DFT results

We ran DD-PBE0 on HSE06 geometries on the complex formed by a vanadium dopant on a Si site and interstitial F in 4H-CSi (4H polytype, charge +1, spin 1/2, on the quasi-cubic site of Si, about C1 symmetry, nucleus: V with 1 F at 1.85 Å, 4 C at 1.91 to 2.14 Å and 3 Si at 2.52 to 2.57 Å, part of the defect and with the most spin) and found that its net spin within the atom's Voronoi cell is 0.907 electrons.